r2SCAN+U run on FePaAsO5 [C2/c] finished: electrons per atom (filled shells, As 4s) = 1.4, band centre from the valence band top (filled shells, As 4s) = -7.41 eV, electrons per atom (filled shells, As 4p) = 1.6, band centre from the valence band top (filled shells, As 4p) = -4.78 eV, electrons per atom (filled shells, O 2p) = 4.8, band centre from the valence band top (filled shells, O 2p) = -3.42 eV